rhombohedral ScLiTe2 (scandium lithium telluride) [R3m, rhombohedral]
functional: DFT-HSE06
computed smallest direct gap: 2.034 eV

MgGa2Se2Te2 [C2]
functional: DD-RSH-CAM
computed smallest direct gap: 2.621 eV

tetragonal ordered KCaSb0.5As0.5 [P4mm, tetragonal]
functional: DD-r2SCANH
computed smallest direct gap: 2.803 eV

Li2TiN2 [P-3m1], +1.2% uniaxial strain along [1-100]
functional: DFT-HSE06
computed smallest direct gap: 2.511 eV